Calculated properties

Calculations on Al4MnPd5 in P4/mmm with DFT (PBEsol) (remark: not the ground state; doubtful) yield an average DOS within approximately ±0.2 eV of the Fermi level of 0.397 states/eV per atom. Calculations on the gold silver antimonide Au$_{5}$Ag$_{4}$Sb in P3m1 with MS-PBEl yield an average DOS within approximately ±0.2 eV of the Fermi level of 0.266 states/eV per atom. Calculations on the iron cobalt aluminum carbide Fe$_{2}$CoAlC in P4/mmm (at 6 GPa) with rev-vdW-DF2+SOC yield an average DOS within approximately ±0.2 eV of the Fermi level of 0.947 states/eV per atom, a largest on-site spin moment of 0.326 Bohr magnetons and a maximum absolute local orbital moment of 0.005 Bohr magnetons. With HSE12s, we obtain for YSc2S3 in P-3m1 an average DOS within approximately ±0.2 eV of the Fermi level of 0.433 states/eV per atom.